compound; space group; system; method; remark; solute–vacancy binding energy (positive = attractive) [eV]
NbC (niobium carbide); Fm-3m; vacancy-mediated migration of Mn, Nb-site substitutional–vacancy pair, vacancy also on the Nb site; r²SCAN; not checked against measurements; 0.10
IrAl intermetallic; Pm-3m; vacancy-mediated migration of Os, Ir-site substitutional–vacancy pair, vacancy also on the Ir site; RPBE on r2SCAN geometries; not checked against measurements; -0.06
Ni2Al3 intermetallic; P-3m1; vacancy-mediated migration of Y, Ni-site substitutional–vacancy pair, vacancy also on the Ni site; PBEsol on r2SCAN geometries; "not checked against measurements; the host rearranges differently round the pair and the lone vacancy; in the lowest pair an atom of Al has filled the Ni vacancy and left its own site empty"; 1.45
Mo2C (molybdenum carbide); Pbcn; vacancy-mediated migration of Nb, replacing molybdenum, paired with a molybdenum vacancy, with a < c < b; RPBE on r2SCAN geometries; not checked against measurements; 0.02
Mo3Si (molybdenum silicide); Pm-3n; vacancy-mediated migration of Rh, Mo-site substitutional–vacancy pair, vacancy also on the Mo site; r²SCAN; not checked against measurements; 0.78
TaN (tantalum nitride); P-6m2; vacancy-mediated migration of Pt, N-site substitutional–vacancy pair, vacancy also on the N site; RPBE on r2SCAN geometries; "not checked against measurements; the host rearranges differently round the pair and the lone vacancy"; 1.08
Ti2CN; I4_1/amd; vacancy-mediated migration of Pd, alloy with ordered site occupancy, diffusing atom at a Ti lattice site, forming a pair with a missing Ti atom; RPBE on r2SCAN geometries; not checked against measurements; 0.25
MoSi2 (molybdenum silicide); I4/mmm; vacancy-mediated migration of Sc, Mo-site substitutional–vacancy pair, vacancy also on the Mo site; optB86b-vdW on r2SCAN geometries; "not checked against measurements; may not be converged with the cell's size"; 0.16
NbB2 (niobium boride); P6/mmm; vacancy-mediated migration of Ag, Nb-site substitutional–vacancy pair, vacancy also on the Nb site; r²SCAN; "not checked against measurements; the ideal crystal is unstable in this method"; 0.11
Ru2Al3 intermetallic; I4/mmm; vacancy-mediated migration of Ti, Al-site substitutional–vacancy pair, vacancy also on the Al site; PBEsol on r2SCAN geometries; "not checked against measurements; a lower, disordered structure isn't counted"; -0.01
RuTi intermetallic; Pm-3m; vacancy-mediated migration of Be, Ti-site substitutional–vacancy pair, vacancy also on the Ti site; RPBE on r2SCAN geometries; "not checked against measurements; may not be converged with the cell's size"; -0.30
Ti2AlC; P63/mmc; Au migration by the vacancy mechanism, on Al's site, paired with a vacancy of Al; RPBE on r2SCAN geometries; not checked against measurements; 0.21
TiAl3 intermetallic; I4/mmm; vacancy-mediated migration of Mo, Mo substituting for Al together with an Al vacancy as the initial state, whose lowest-energy solute-vacancy complex places Mo on an Ti site; PBEsol on r2SCAN geometries; "not checked against measurements; a lower, disordered structure isn't counted; the host rearranges differently round the pair and the lone vacancy"; 0.79
IrSi (iridium silicide); Pnma; vacancy-mediated migration of Re, Ir-site species + V_Ir pair, cell setting with b < a < c; RPBE on r2SCAN geometries; not checked against measurements; 0.08
Nb2N (niobium nitride); P-31m; vacancy-mediated migration of Li, Nb-site substitutional–vacancy pair, vacancy also on the Nb site; optB86b-vdW on r2SCAN geometries; not checked against measurements; 0.31
TaC (tantalum carbide); Fm-3m; vacancy-mediated migration of Y, Ta-site substitutional–vacancy pair, vacancy also on the Ta site; optB86b-vdW on r2SCAN geometries; not checked against measurements; -0.06
Ti2AlN; P63/mmc; Os migration by the vacancy mechanism, on Al's site, paired with a vacancy of Al; RPBE on r2SCAN geometries; not checked against measurements; 0.05
WC (tungsten carbide); P-6m2; vacancy-mediated migration of Cr, W-site substitutional–vacancy pair, vacancy also on the W site; r²SCAN; not checked against measurements; 0.07
OsAl intermetallic; Pm-3m; vacancy-mediated migration of La, Al-site substitutional–vacancy pair, vacancy also on the Al site; optB86b-vdW on r2SCAN geometries; "not checked against measurements; in the lowest pair an atom of Os has filled the Al vacancy and left its own site empty"; 1.27
ScAl intermetallic; Pm-3m; vacancy-mediated migration of vanadium, Sc-site substitutional–vacancy pair, vacancy also on the Sc site; RPBE on r2SCAN geometries; not checked against measurements; 0.16
HfB2 (hafnium boride); P6/mmm; vacancy-mediated migration of W, Hf-site substitutional–vacancy pair, vacancy also on the Hf site; r²SCAN; "not checked against measurements; may not be converged with the cell's size"; 0.65
TiSi2 (titanium silicide); Cmcm; vacancy-mediated migration of Al, replacing silicon, paired with a silicon vacancy, with a < c < b; PBEsol on r2SCAN geometries; not checked against measurements; -0.07